Simulation summary

According to r2SCAN+SOC, B4N2PAs (space group P3m1) has a theoretical band gap of 0.1 eV. At the SCAN level, SrAg2O2 (space group P-3m1) shows a theoretical band gap of 0.0 eV. At the LDA level, La3YSe6 (space group P3m1) shows a theoretical band gap of 1.5 eV. At the HISS level, ordered Sn0.6Si0.4 (space group R3m) shows a theoretical band gap of 0.5 eV. According to PBEsol, ScInN2 (space group C2/m) has a theoretical band gap of 1.4 eV. At the GW (G₀W₀@HSE06) level, AgGaPH (space group P3m1) (on the lattice of KGaPH) shows a theoretical band gap of 1.6 eV. According to DD-r2SCANH, yttrium orthoaluminate perovskite (+2.4% uniaxial deformation along [100], cell otherwise fixed) has a theoretical band gap of 8.6 eV. According to LDA, HfMo2Se5Te (space group Cm) has a theoretical band gap of 0.0 eV. According to HSE06, MgNi2Al (space group P4/mmm) has a theoretical band gap of 0.0 eV. According to BEEF-vdW, arsenic trioxide (space group R3m) has a theoretical band gap of 3.0 eV. When As2O3 (monoclinic, P21/c) is measured, the band gap is 4.0 eV. At the PBEsol level, TiSn2O6 (space group P-31m) shows a theoretical band gap of 2.3 eV. According to vdW-DF3-opt1, In4Se3 (space group R-3m) has a theoretical band gap of 0.0 eV. When In4Se3 (Pnnm) is measured, the band gap is 0.65 eV (approximate). At the HSE06 level, NaCu2VSe4 (space group P-42m) (lattice parameters set to AgCu2VSe4 values) shows a theoretical band gap of 1.7 eV. At the HSE06 level, β1-Cu3Al (space group Fm-3m) shows a theoretical band gap of 0.0 eV. At the DD-RSH-CAM level, GaSeI (space group P2_1/m) shows a theoretical band gap of 2.3 eV. According to SG4, Mg2SiGeBi4 (space group I-4) (lattice parameters set to Mg2SiGeSb4 values) has a theoretical band gap of 0.0 eV. At the LDA level, silica (space group Cc) shows a theoretical band gap of 5.6 eV. As measured, SiO2 (amorphous) has a band gap of 8.9 eV (approximate). According to HSE12s, TaW2Nb (space group Pm) (on the lattice of TaW2Mo) has a theoretical band gap of 0.0 eV. According to r2SCAN+D3(BJ)-ATM, zinc zirconate (space group Pnma) has a theoretical band gap of 3.8 eV. At the LMBJ level, NaBa2CsCl6 (space group R3) shows a theoretical band gap of 7.5 eV. According to HSEsol, Rb2LiSb (space group Cmcm) has a theoretical band gap of 1.3 eV. At the DD-r2SCANH level, RbLi2BiBr3Cl3 (space group P1) shows a theoretical band gap of 6.0 eV. According to MS2, Tl2HgSiSe4 (space group I-42m) (sheared by +1.2% between the [110] and [001] axes) has a theoretical band gap of 1.0 eV. At the HSE06 level, Ga5AlP4As2 (space group Pmm2) shows a theoretical band gap of 1.9 eV.